DFT results

ordered LaPd2Zn0.5Hg1.5 (space group C222) was studied in r²SCAN, where its average distance d_avg from Hg to the 8 nearest atoms equals 2.884 Å.